Computed values

When a (110)-oriented surface of SrLa4Se5 in I4/mmm (film 6.0 angstroms in thickness) is calculated with r²SCAN, the average nearest-neighbor distance ⟨dNN⟩ is 3.029 angstrom, the distance between the top and bottom atomic planes of the slab is 3.529 angstrom and the minimum interatomic distance is 3.005 angstrom.

We ran r²SCAN on a (100)-oriented surface of LaRuCoB2 in I-4m2 (film 7.5 angstroms in thickness) and found that its average nearest-neighbor distance ⟨dNN⟩ is 2.147 angstrom, its distance between the top and bottom atomic planes of the slab is 5.819 angstrom and its minimum interatomic distance is 1.911 angstrom.

We ran r²SCAN+D3(BJ) on a free-standing 2D crystal of Ga2TeS in P63mc (4-layer stack) and found that its average nearest-neighbor distance ⟨dNN⟩ is 2.462 angstrom, its geometric thickness (center to center of the outermost atoms) is 29.08 angstrom and its average layer-to-layer distance is 8.116 angstrom.

We ran r²SCAN on a (110)-oriented surface of CaY2Pd in P4/mmm (film 10.0 angstroms in thickness) and found that its average nearest-neighbor distance ⟨dNN⟩ is 3.042 angstrom, its distance between the top and bottom atomic planes of the slab is 8.053 angstrom and its minimum interatomic distance is 2.810 angstrom.

We ran r²SCAN on a (11-20)-oriented surface of TiMoC in R3m (film 4.5 angstroms in thickness) and found that its average nearest-neighbor distance ⟨dNN⟩ is 2.019 angstrom, its distance between the top and bottom atomic planes of the slab is 2.981 angstrom and its minimum interatomic distance is 1.945 angstrom.

When a (110)-oriented surface of Y4RuPt3 in P4/mmm (film 4.8 angstroms in thickness) is calculated with r²SCAN, the average nearest-neighbor distance ⟨dNN⟩ is 2.719 angstrom, the distance between the top and bottom atomic planes of the slab is 2.757 angstrom and the minimum interatomic distance is 2.578 angstrom.

We ran r²SCAN on a (0001)-oriented surface of tin sesquiselenide (Sn2Se3) in R-3c (film 9.7 angstroms in thickness) and found that its average nearest-neighbor distance ⟨dNN⟩ is 2.743 angstrom, its distance between the top and bottom atomic planes of the slab is 8.456 angstrom and its minimum interatomic distance is 2.694 angstrom.

We ran r²SCAN on a (100)-oriented surface of InGa2As2Sb in I-4m2 (film 6.3 angstroms in thickness) and found that its average nearest-neighbor distance ⟨dNN⟩ is 2.534 angstrom, its distance between the top and bottom atomic planes of the slab is 4.827 angstrom and its minimum interatomic distance is 2.444 angstrom.

We ran r²SCAN on a (010)-oriented surface of Sr2Pd2Zn3 in C2/m (film 10.3 angstroms in thickness) and found that its average nearest-neighbor distance ⟨dNN⟩ is 2.682 angstrom, its distance between the top and bottom atomic planes of the slab is 8.596 angstrom and its minimum interatomic distance is 2.510 angstrom.

We ran r²SCAN on a (110)-oriented surface of MgZrZn2 in Fm-3m (film 20.7 angstroms in thickness) and found that its average nearest-neighbor distance ⟨dNN⟩ is 2.796 angstrom, its distance between the top and bottom atomic planes of the slab is 18.90 angstrom and its minimum interatomic distance is 2.721 angstrom.

We ran r²SCAN on the (010) surface of Ag2NiGaF8 in Cmmm (11.1 Å film) and found that its average nearest-neighbor distance ⟨dNN⟩ is 1.958 angstrom, its distance between the top and bottom atomic planes of the slab is 9.928 angstrom and its minimum interatomic distance is 1.880 angstrom.

We ran r²SCAN on a (10-10)-oriented surface of Y3PdAl3Si2 in P-62m (film 5.9 angstroms in thickness) and found that its average nearest-neighbor distance ⟨dNN⟩ is 2.726 angstrom, its distance between the top and bottom atomic planes of the slab is 4.905 angstrom and its minimum interatomic distance is 2.624 angstrom.

When a (11-20)-oriented surface of Y3Sb2S in P-3m1 (film 12.5 angstroms in thickness) is calculated with r²SCAN, the average nearest-neighbor distance ⟨dNN⟩ is 2.881 angstrom, the distance between the top and bottom atomic planes of the slab is 11.17 angstrom and the minimum interatomic distance is 2.713 angstrom.

We ran PBEsol on a (100)-cut slab of scandium nickel borocarbide (ScNi2B2C) (thickness ≈ 8 Å, indices referred to the ordered cell, Pd substituted for the outermost Ni) and found that its average nearest-neighbor distance ⟨dNN⟩ is 1.806 angstrom, its geometric thickness (center to center of the outermost atoms) is 7.228 angstrom and its substituent–host NN distance in the slab is 2.127 angstrom.

When the (100) surface of Ag2Zn3Ga2 in C2/m (8.6 Å film) is calculated with r²SCAN, the average nearest-neighbor distance ⟨dNN⟩ is 2.681 angstrom, the distance between the top and bottom atomic planes of the slab is 7.316 angstrom and the minimum interatomic distance is 2.555 angstrom.

We ran r²SCAN on a (110)-oriented surface of WCo5Al4 in P4/mmm (film 7.8 angstroms in thickness) and found that its average nearest-neighbor distance ⟨dNN⟩ is 2.421 angstrom, its distance between the top and bottom atomic planes of the slab is 6.202 angstrom and its minimum interatomic distance is 2.372 angstrom.

When a (10-11)-oriented surface of FeCo2Ni2 in R-3m (film 8.5 angstroms in thickness) is calculated with r²SCAN, the average nearest-neighbor distance ⟨dNN⟩ is 2.417 angstrom, the distance between the top and bottom atomic planes of the slab is 7.825 angstrom and the minimum interatomic distance is 2.378 angstrom.

We ran r²SCAN on a (11-20)-oriented surface of hcp gold in P63/mmc (film 7.2 angstroms in thickness) and found that its average nearest-neighbor distance ⟨dNN⟩ is 2.762 angstrom, its distance between the top and bottom atomic planes of the slab is 5.551 angstrom and its minimum interatomic distance is 2.758 angstrom.

We ran HSE06 on a (010)-oriented surface of LiCNS in Pnma (film 7.3 angstroms in thickness) and found that its average nearest-neighbor distance ⟨dNN⟩ is 1.499 angstrom, its distance between the top and bottom atomic planes of the slab is 6.657 angstrom and its minimum interatomic distance is 1.168 angstrom.

When the (101) surface of La9Ga4 in I4/m (14.0 Å film) is calculated with r²SCAN, the average nearest-neighbor distance ⟨dNN⟩ is 3.081 angstrom, the distance between the top and bottom atomic planes of the slab is 12.93 angstrom and the minimum interatomic distance is 2.975 angstrom.

We ran PBEsol on a (100)-oriented surface of GaMoO4F in P4/nmm (film 13.6 angstroms in thickness) and found that its average nearest-neighbor distance ⟨dNN⟩ is 1.807 angstrom, its distance between the top and bottom atomic planes of the slab is 13.07 angstrom and its minimum interatomic distance is 1.684 angstrom.

When the (100) surface of LaAg2Sn2 in I4/mmm (9.0 Å film) is calculated with r²SCAN, the average nearest-neighbor distance ⟨dNN⟩ is 2.869 angstrom, the distance between the top and bottom atomic planes of the slab is 7.564 angstrom and the minimum interatomic distance is 2.728 angstrom.

When a (100)-oriented surface of Cs2AuMnBr6 in I4/mmm (film 15.4 angstroms in thickness) is calculated with HSE06, the average nearest-neighbor distance ⟨dNN⟩ is 2.716 angstrom, the distance between the top and bottom atomic planes of the slab is 15.52 angstrom and the minimum interatomic distance is 2.409 angstrom.

When a (10-10)-cut slab of Zr6Ga2Al (thickness ≈ 13 Å, indices referred to the ordered cell, Si substituted for the outermost Ga) is calculated with PBEsol, the average nearest-neighbor distance ⟨dNN⟩ is 2.758 angstrom, the geometric thickness (center to center of the outermost atoms) is 11.02 angstrom and the substituent–host NN distance in the slab is 2.718 angstrom.